Simulation summary

| Formula | System | Theory | Remark | +1/-1 trap level above the In0.5Ga0.5As valence band edge [eV] | 0/-1 trap level above the In0.5Ga0.5As valence band edge [eV] |
|---|---|---|---|---|---|
| an O vacancy with added N near the interface of Al2O3 on As-terminated In0.5Ga0.5As(001) | 1.0 Å into the amorphous Al2O3 from interface 1, the upper As-terminated (001) face of In0.5Ga0.5As against Al2O3 | HSE06 | one site in one model; one charge is only metastable; this method missed its lab check | -0.27 | -0.59 |